Computed values

At the r²SCAN on r²SCAN+rVV10 geometries level, intact adsorbed AlEt3 on bare amorphous InGaZnO4 (coverage 0.86 per nm²) (remark: one small patch, and a learned potential made the glass; at best metastable, as a reacted form is lower) shows a change in vacuum level on adsorption (after minus before) of -0.53 eV.